Calculated properties

Cd₃ZnAu₄ (R3̄m) was studied in WC, where its electronic DOS in a window of about ±0.4 eV centered on the Fermi energy equals 0.306 states/eV per atom.